Computed values

gaseous SnO, name: tin monoxide
functional: ωB97X-D3(BJ)
vibrational zero-point energy: 0.056 eV
vibrational frequency (harmonic): 902 cm⁻¹

Mo(110) with 8.0 O per nm² on its terrace, etch step *MoO + *O → MoO2(g) (the Mo is an adatom, and takes O from the terrace), 1.12 nm² cell
functional: transition-state theory on r2SCAN+rVV10
remark: not checked against measurements; the products lie above the transition state
log10(k [s⁻¹]) from the initial minimum at 25 °C: 4.2
log10(k [s⁻¹]) from the initial minimum at 250 °C: 8.2
log10(k [s⁻¹]) from the initial minimum at 600 °C: 10.3

short-circuited Ir(110)/Hf<sub>0.5</sub>Zr<sub>0.5</sub>O<sub>2</sub>(001)/Ir(110) capacitor with a polar Pca2_1 film, 8 cation planes thick, ordered alloy, fcc Ir strained to fit the film, abrupt single-domain model, polarization counted from cubic fluorite, polarized from bottom to top, with one O moved from the film's outermost layer into the electrode at the bottom interface, one per 79 Å², neutral cell, planes counted from the interface that the polarization points away from
functional: r2SCAN+rVV10
remark: not checked against measurements
layer-resolved density of states at E<sub>F</sub> for cation layer 7: 0.0051 per eV per cation
layer-resolved density of states at E<sub>F</sub> for cation layer 8: 0.095 per eV per cation

a-In–Ga–Zn–O with cation ratio In:Ga:Zn = 10:1:1, O atom (bonded to 3 In and 1 Zn; 2.99 Å from the defect) at an O vacancy holding one H (charge -1; as H on metal; the missing O was bonded to 3 In; nearest metals Ga at 1.6 Å, In at 2.1 Å, In at 2.1 Å, In at 2.2 Å and In at 3.9 Å)
functional: HSE06 on r2SCAN geometries
remark: such values missed their lab check; a learned potential made the glass; it may ionize in a larger cell; metals trap two of the electrons, and in HSE06 such forms are almost never as stable as charge +1
NQCC C_Q for ¹⁷O: -1.93 MHz

gas-phase dissociative ionization e⁻ + ZrCp → Zr + Cp⁺ + 2 e⁻
functional: B2GP-PLYP-D3(BJ)//ωB97X-D3(BJ)
remark: not checked against measurements; a ground state's spin is unsure; an atom's spin-orbit lowering may be too small
reaction threshold energy from thermochemistry at 0 K: 12.28 eV

H/Si(100)-(2×1) (1 ML, one H per dimer atom), F atom (bonded to Si of the surface) of reacted hexafluorobutadiene (split into C4F5 (on Si) and F (on Si)), coverage 0.85 per nm²
functional: HSE06 ΔSCF on r2SCAN+rVV10 geometries
remark: its lab check passed, but had no case like this; other products may be lower
BE(F 1s) relative to E<sub>vac</sub> of the surface prior to adsorption (single-line experimental calibration): 690.39 eV

layered Al-doped Pca2₁ HfO<sub>2</sub>, Al on 12.5% of cation sites filling adjacent cation planes ⊥ b in turn, with compensating vacancies on 3.12% of O sites, stress-free, Hf28Al4O62 cell, single domain, axis 1 the long one and 3 along the polarization as counted from fluorite
functional: PBEsol
remark: not checked against measurements
piezoelectric charge constant d33: -2.9 pm/V
piezoelectric charge constant d31: -2.3 pm/V
piezoelectric charge constant d32: -1.6 pm/V
piezoelectric charge constant d15: -4.9 pm/V
piezoelectric charge constant d24: 5.8 pm/V
d<sub>33,f</sub> with in-plane substrate clamping, along c: -4.18 pm/V

reaction SiOCH(CH3)2* → CH3CH(CH3)O* + Si* on Si-terminated C54-TiSi2(111)
functional: optB88-vdW//rev-vdW-DF2
remark: not checked against measurements; the surface itself rearranges
ΔE<sub>r</sub> (each adsorbed species calculated separately): -0.07 eV

gas-phase reaction InH(NMe2)2 → In(NMe2)2 + H
functional: CCSD(T)//PBE0-D3(BJ)
remark: not checked against measurements; the program warned about an electronic state
bond dissociation enthalpy at 298 K: 293.7 kJ/mol

reaction Pt(MeCp)(CH2)(CH3)2* → Pt(MeCp)(CH3)2* + CH2* on Pt(111)
functional: rev-vdW-DF2
r(Pt···C) of the scissile bond in the transition structure: 2.21 Å
abs(ν<sub>imag</sub>) at the TS, rigid slab: 62 cm⁻¹
net charge on the adsorbate at the saddle point (Bader partitioning): 0.24 e
ZPVE correction to the forward barrier height: -0.02 eV

amorphous Al<sub>2</sub>O<sub>3</sub> surface bearing 7.2 OH groups per nm², reaction Mo(C6H6)2 → Mo(C6H6)* + C6H6 at a full inhibitor layer of acetic acid (bound by AcOH + OH* → C2H3O2* + H2O; 5.4 per nm²), 1.11 nm² cell, gas at 10 Pa
functional: transition-state theory on rev-vdW-DF2//r2SCAN+rVV10
remark: not checked against measurements; a structure isn't fully relaxed; from a constrained structure, not a true saddle; one patch of a glass that a learned potential made; the reference layer relaxed to a lower form; the separated products may be too high; the slab has a lower form; the true top may be higher; with estimated vibrations
log10 of the net turnover frequency in s⁻¹ at 150 °C, neglecting competing reactions: -40.6
log10 of the net turnover frequency in s⁻¹ at 250 °C, neglecting competing reactions: -32.6
log10 of the net turnover frequency in s⁻¹ at 350 °C, neglecting competing reactions: -27.2

the aqueous cleavage of the Si-Ge bond of SiH2(GeH3)-GeH3 (a cluster model of SiGe) by NH3, 3 further explicit waters, etchant at 1 mol/L, direct path with no adduct
functional: ωB97M-V/SMD//B3LYP-D4
remark: this method missed its lab check; ωB97M-V's barriers for Ge and SiGe are far above those from measured etch rates
gas-phase ΔE<sub>el</sub> part of the activation Gibbs energy at 25 °C: 90.4 kJ/mol
implicit-solvent correction to the activation free energy at 25 °C: -7.0 kJ/mol
contribution of the zero-point energy change to the free energy of activation at 25 °C: -9.6 kJ/mol
thermal contribution to the activation enthalpy (excluding zero-point energy) at 25 °C: 0.8 kJ/mol
−TΔ‡S (25 °C): 50.3 kJ/mol

Ge(100)-(2×1), with one H on each dimer atom, C atom (in C9H24HfN3; bonded to 3 H and N; one of 3 alike) of the adsorbed product of the step Ge-H* + Hf(NEtMe)4 → Ge-Hf(NEtMe)3* + HNEtMe, coverage 0.78 per nm²
functional: PBEsol ΔSCF on r2SCAN+rVV10 geometries
remark: not checked against measurements; the product may have lower forms
C 1s core-electron binding energy (CEBE) relative to that of C with 3 H and one N as bonded neighbors in the free TEMAH molecule: -0.64 eV

Si-doped InP (F-43m, 6.1×10²⁰ cm⁻³, 3.12% of P sites substituted), periodic array of neutral dopants, at the undoped r2SCAN+rVV10 lattice, no spin-orbit coupling
functional: HSE06 on r2SCAN geometries
remark: not checked against measurements
valence band maximum minus Fermi energy for the pristine crystal with an equal number of holes in the rigid-band picture: 0.182 eV
density of states at E<sub>F</sub> with the host bands unperturbed and E<sub>F</sub> shifted to give the same hole concentration: 5.1e+21 per eV per cm³

bixbyite indium(III) oxide, native oxygen interstitial (O<sub>i</sub>), charge 0, C1 symmetry, local vibrational mode: the only one, mainly a stretch of O-O
functional: RPBE at r2SCAN's lattice
remark: its lab check passed, but had no case like this
harmonic frequency ω: 882 cm⁻¹

aqueous cleavage of the In-O bond of In(OH)2(H2O)-OSi(OH)3 (a cluster model of a silicate of In) by acid hydrolysis with H3O⁺, 3 further explicit waters, etchant at 1 mol/L, hydrolysis
functional: LC-ωPBE-D3(BJ)/SMD//B3LYP-D4
remark: this method missed its lab check; the metal has fewer neighbors than in many solids, so may react far more easily than its film; the metal may hold too few waters; ωB97M-V's barriers on metals are below measured ones; forms with a further bridge, which can be much lower, were left out
effective activation Gibbs energy at 25 °C (maximum rise above the lowest preceding minimum, reactants included): 41.0 kJ/mol
log10 k (Eyring, per bond, k in s⁻¹, 25 °C, 1 M etchant): 5.6

gaseous WOF4(NHMe2), name: (dimethylamine)tetrafluorooxotungsten
functional: ωB97M-V//ωB97X-D3(BJ)
change in cation energy upon optimization from the neutral structure to loosely bound fragments: -1.88 eV
energy change of the anion on relaxation from the neutral geometry: -0.56 eV

4H-silicon carbide [P6<sub>3</sub>mc], zinc replacing silicon (ZnSi), 4H polytype, hexagonal (h) Si site, neutral, 2 unpaired electrons, 1e20 defects/cm³, averaged over directions
functional: PBEsol (partly with r2SCAN force constants) + T-matrix and Boltzmann transport
remark: the same calculation in r2SCAN missed its lab check; leaves out scattering by the defect's spin or reorientation; rough, as its electronic state depends on the k-points; sensitive to a small gap between the defect's levels
drop in κ<sub>lat</sub> at room temperature: 61 %
300 K thermal resistivity rise due to defects: 3.7 m K/kW

As_2O≡Ga• centre near the interface of Al<sub>2</sub>O<sub>3</sub> on Ga-terminated GaAs(001), 0.7 Å into the GaAs from interface 1, the upper cation-terminated (001) face of GaAs against Al2O3
functional: HSE06
remark: one site in one model; a metastable level; this method failed its lab check on Si and SiC; includes rebonding
vertical CTL from q = +1 to q = 0 with respect to the GaAs VBM: 1.75 eV
Franck-Condon shift in the final state of the +1 → 0 charge transition: 0.60 eV
vertical CTL from q = 0 to q = +1 with respect to the GaAs VBM: 0.34 eV
Franck-Condon shift in the final state of the 0 → +1 charge transition: 0.80 eV
total mass-weighted displacement, +1/0: 7.1 amu^½ Å

bare W(110) surface, reaction Ta(NtBu)(NMe2)3 → C10H26N4Ta* + H* (by C-H scission; Ta(NtBu)(NMe2)3 = (tert-butylimido)tris(dimethylamido)tantalum) at a full inhibitor layer of aniline (bound by aniline → C6H6N* + ½ H2; 2.0 per nm²), 1.48 nm² cell
functional: r2SCAN+rVV10
d(C–H) of the reacting pair at the TS: 1.52 Å
d(H–W) of the reacting pair at the TS: 1.83 Å
d(C–W) of the reacting pair at the TS: 2.55 Å

zinc-blende gallium phosphide, vacancy-vacancy pair (VP–VGa), charge -1, spin 1/2, about Cs symmetry, nucleus: Ga with 3 P at 2.31 to 2.32 Å, 4.21 Å from the atom with the most spin
functional: DD-PBE0 on HSE06 geometries
remark: this charge is never the stable one; the isotropic part lacks core polarization
gallium-69 contact hyperfine constant: 54.8 MHz
axial hyperfine coupling constant b of ⁶⁹Ga (with A∥ = a + 2b): 26.5 MHz

[Ga(NH<sub>2</sub>OH)(H<sub>2</sub>O)<sub>5</sub>]3+ cation in aqueous media, octahedral, singlet, ligand bound by 1 O on N, protonated at amine N; ligand, in any protonation state: hydroxylamine
functional: B3LYP-D4/C-PCM with 12 explicit outer waters
mean bond length from Ga to the ligand's O on N: 1.984 Å
average Ga–OH₂ bond length: 2.004 Å
H-bond count with outer waters (solute as donor): 11
number of hydrogen bonds accepted from outer-sphere water molecules: 3

pristine Cu(111), Al atom (bonded to Cl, and to 3 Cu of the surface) of intact adsorbed AlCl, coverage 1.14 per nm²
functional: RPBE ΔSCF on r2SCAN+rVV10 geometries
remark: not checked against measurements
core-level Al 2p3/2 binding-energy shift (relative to Al bonded to Cl in gaseous aluminium monochloride, after adding the adsorbate-free surface's work function): -3.92 eV

AlAu [P2₁/m], Cl at the Al position, the 2e Al site whose nearest neighbor is Au at 2.61 Å, cell with β = 92°
functional: r2SCAN
remark: not checked against measurements
formation energy relative to the most stable Cl site in the extreme Au-rich limit, where a native defect has zero formation energy: 0.09 eV
formation energy relative to the most stable Cl site in the extreme Al-rich limit, where a native defect has zero formation energy: 2.02 eV
E<sub>f</sub> − E<sub>f</sub>,min for Cl sites at mid-range chemical potentials: 1.05 eV

amorphous InGaZnO4 of low density (5.53 g/cm³), Zn atom (bonded to 4 O at 1.96 to 2.03 Å), defect-free, quenched sample 5
functional: r2SCAN with semicore states
remark: such values missed their lab check; a learned potential made the glass
nuclear quadrupole coupling constant C_Q of ⁶⁷Zn: 15.0 MHz

splitting of the Si–Si bond of the SiGeSn model cluster Si(SiH<sub>3</sub>)(SnH<sub>3</sub>)(OH)-SiH<sub>3</sub> in water with HF<sub>2</sub>⁻ as the etching species, 3 further explicit waters, etchant at 1 mol/L, associative path
functional: ωB97M-V/SMD//B3LYP-D4
remark: this method missed its lab check
relative Gibbs energy of the pre-reactive complex (25 °C, separated reactants as zero): 18.4 kJ/mol
relative Gibbs energy of TS1 (Si-F formation, 25 °C, separated reactants taken as zero): 52.4 kJ/mol
relative Gibbs energy of the intermediate adduct (25 °C, separated reactants taken as zero): 21.9 kJ/mol
G<sub>rel</sub> of TS2 (Si–Si scission + 2 H transfers, 25 °C, zero at isolated reactants): 84.8 kJ/mol
relative free energy of the product complex (PC) at 25 °C, with the sum of the isolated reactants set to zero: -89.6 kJ/mol

2H-molybdenum disulphide, beryllium replacing molybdenum (BeMo), with the pure elements as reservoirs
functional: r2SCAN+rVV10 with HSE06 band edges
remark: not checked against measurements
defect formation energy at mid-gap: 4.46 eV
most stable charge state with the Fermi level at midgap: -1 e

gas-phase DEA reaction TaF<sub>2</sub>Cl<sub>2</sub> + e⁻ → TaF<sub>2</sub>Cl + Cl⁻
functional: B2GP-PLYP-D3(BJ)//ωB97X-D3(BJ)
remark: not checked against measurements
reaction threshold energy from thermochemistry at 0 K: 0.72 eV

the reaction Ru(C2H5)Cp(CO)2* → Ru(cyclo[CCHCHCHCH])(C2H5)(CO)2* + H* on Ru(0001) precovered with 10.1 O per nm², 1.59 nm² cell
functional: RPBE//rev-vdW-DF2
remark: the reactant is unbound in this method, so this means little
activation energy (E<sub>a</sub>) relative to the adsorbed reactant state: 0.11 eV

4-atom Au cluster on the unpassivated (001) surface of β-Mo<sub>2</sub>N-type tetragonal W<sub>2</sub>N, lowest form found, unreacted with the surface
functional: PBEsol
remark: the same calculation in r2SCAN+rVV10 missed its lab check; the surface is metastable, as it has a lower form
binding energy per atom relative to isolated adatoms (positive = bound): -0.11 eV
detachment energy of one atom to an isolated adatom: 0.13 eV
formation energy per atom with respect to bulk metal: -0.35 eV
average binding energy per atom of the supported cluster, free-atom reference (positive = bound): 4.09 eV
fragmentation energy into adsorbed clusters of 2 and 2 atoms: 2.09 eV

a free-standing (101) film of 6 cation layers cut from rutile (P42/mnm) SnO2, with 1 × (O added as a peroxide) on each face per 27 Å² cell
functional: LDA on r2SCAN+rVV10 geometries
remark: not checked against measurements
γ<sub>surf</sub> (mean of both faces, relative to the crystal and free O2 at 0 K): 2.04 J m⁻²
energy relative to bulk rutile (P42/mnm) and isolated O<sub>2</sub> at 0 K: 576.4 meV per cation
adsorption energy per O atom as peroxide, relative to the bare film and O<sub>2</sub> (negative if favorable): 0.403 eV
magnitude of the vacuum-level offset between the two faces: 0.00 eV

gas-phase reaction WI6 → WI5 + I
functional: a collision-limit estimate on r2SCAN-D4//PBE0-D3(BJ)
remark: not checked against measurements
common logarithm of an upper bound on the high-pressure-limit rate constant in s⁻¹ at 200 °C: 9.4
common logarithm of an upper bound on the high-pressure-limit rate constant in s⁻¹ at 300 °C: 10.9
common logarithm of an upper bound on the high-pressure-limit rate constant in s⁻¹ at 400 °C: 12.0